Simulation summary

(11$\bar{2}$0)-oriented CMo$_{2}$Si surface [P$\bar{6}$m2], film thickness 8.9 Å
functional: DFT (PBEsol)
electronic DOS in a window of about ±0.2 eV centered on the Fermi energy: 0.535 states/eV per atom